Co2TeSe3 (space group C2/m) | r²SCAN+rVV10 | imaginary part of the dielectric constant due to interband transitions at 0.5 eV 51 | imaginary part of the dielectric constant due to interband transitions at 0.75 eV 29 | imaginary part of the dielectric constant due to interband transitions at 1 eV 24 | imaginary part of the dielectric constant due to interband transitions at 1.25 eV 24 | imaginary part of the dielectric constant due to interband transitions at 1.5 eV 19 | imaginary part of the dielectric constant due to interband transitions at 2 eV 17
YTi2Al20 (space group Fd-3m) | DFT (r2SCAN) | imaginary part of the dielectric constant due to interband transitions at 0.5 eV 120 | imaginary part of the dielectric constant due to interband transitions at 0.75 eV 140 | imaginary part of the dielectric constant due to interband transitions at 1 eV 110 | imaginary part of the dielectric constant due to interband transitions at 1.25 eV 72 | imaginary part of the dielectric constant due to interband transitions at 1.5 eV 46 | imaginary part of the dielectric constant due to interband transitions at 2 eV 29
Ru4RhPt (space group C2/m) | DFT (r2SCAN) | imaginary part of the dielectric constant due to interband transitions at 0.5 eV 130 | imaginary part of the dielectric constant due to interband transitions at 0.75 eV 138 | imaginary part of the dielectric constant due to interband transitions at 1 eV 117 | imaginary part of the dielectric constant due to interband transitions at 1.25 eV 79 | imaginary part of the dielectric constant due to interband transitions at 1.5 eV 62 | imaginary part of the dielectric constant due to interband transitions at 2 eV 46
Li3ScCd4 (space group P4/mmm) | DFT (r2SCAN) | imaginary part of the dielectric constant due to interband transitions at 3 eV 7.3 | imaginary part of the dielectric constant due to interband transitions at 5 eV 2.4
AuZnSb2 (space group Cm) | DFT (r2SCAN) | imaginary part of the dielectric constant due to interband transitions at 3 eV 17 | imaginary part of the dielectric constant due to interband transitions at 5 eV 6.3
MgRhIn4 (space group I4/mcm) | DFT (r2SCAN) | imaginary part of the dielectric constant due to interband transitions at 0.5 eV 82 | imaginary part of the dielectric constant due to interband transitions at 0.75 eV 59 | imaginary part of the dielectric constant due to interband transitions at 1 eV 36 | imaginary part of the dielectric constant due to interband transitions at 1.25 eV 24 | imaginary part of the dielectric constant due to interband transitions at 1.5 eV 23 | imaginary part of the dielectric constant due to interband transitions at 2 eV 21
AgGaAl2 (space group R-3m) | DFT (r2SCAN) | imaginary part of the dielectric constant due to interband transitions at 3 eV 15 | imaginary part of the dielectric constant due to interband transitions at 5 eV 2.3
Ba2MgAg6In (space group C2/m) | DFT (r2SCAN) | imaginary part of the dielectric constant due to interband transitions at 0.5 eV 79 | imaginary part of the dielectric constant due to interband transitions at 0.75 eV 55 | imaginary part of the dielectric constant due to interband transitions at 1 eV 41 | imaginary part of the dielectric constant due to interband transitions at 1.25 eV 29 | imaginary part of the dielectric constant due to interband transitions at 1.5 eV 20 | imaginary part of the dielectric constant due to interband transitions at 2 eV 11
Y4Ga6Al7 (space group Im-3m) | DFT (r2SCAN) | imaginary part of the dielectric constant due to interband transitions at 0.5 eV 127 | imaginary part of the dielectric constant due to interband transitions at 0.75 eV 48 | imaginary part of the dielectric constant due to interband transitions at 1 eV 46 | imaginary part of the dielectric constant due to interband transitions at 1.25 eV 46 | imaginary part of the dielectric constant due to interband transitions at 1.5 eV 45 | imaginary part of the dielectric constant due to interband transitions at 2 eV 32
Sc2ZrCuO (space group P4/mmm) | DFT (r2SCAN) | imaginary part of the dielectric constant due to interband transitions at 0.5 eV 18 | imaginary part of the dielectric constant due to interband transitions at 0.75 eV 25 | imaginary part of the dielectric constant due to interband transitions at 1 eV 28 | imaginary part of the dielectric constant due to interband transitions at 1.25 eV 23 | imaginary part of the dielectric constant due to interband transitions at 1.5 eV 20 | imaginary part of the dielectric constant due to interband transitions at 2 eV 17
Ce6Mg23Sn (space group Fm-3m) | DFT (r2SCAN) | imaginary part of the dielectric constant due to interband transitions at 3 eV 12 | imaginary part of the dielectric constant due to interband transitions at 5 eV 2.9
La3Pd4Ga4 (space group Immm) | DFT (r2SCAN) | imaginary part of the dielectric constant due to interband transitions at 0.5 eV 66 | imaginary part of the dielectric constant due to interband transitions at 0.75 eV 42 | imaginary part of the dielectric constant due to interband transitions at 1 eV 34 | imaginary part of the dielectric constant due to interband transitions at 1.25 eV 32 | imaginary part of the dielectric constant due to interband transitions at 1.5 eV 27 | imaginary part of the dielectric constant due to interband transitions at 2 eV 17